Compound & Symmetry & Case & Functional & Result & lab value \\
\hline
HfZrC$_2$ & P4/nmm & neutral carbon vacancy (next to 5 Hf and 1 Zr), 32-atom host supercell & PBEsol & mean outward shift of the defect site's first shell of neighbours 0.073 Å; largest shift of a host atom 0.074 Å & - \\
InGaO$_3$ & R-3 & - & HSE06@PBE & theoretical band gap 2.94 eV & InGaO3 (β-Ga2O3 type, C2/m): band gap = 3.3 eV (approximate) \\